DFT results

[rev-vdW-DF2] BaPt2As (I-42d) (remark: doubtful: it includes the strain energy of another functional's geometry): ΔHf = -0.71 eV/atom
[PET-MAD-S 1.6 (machine-learned potential)] orthorhombic Al5Rh6Ti (Cmmm): ΔHf = -1.13 eV/atom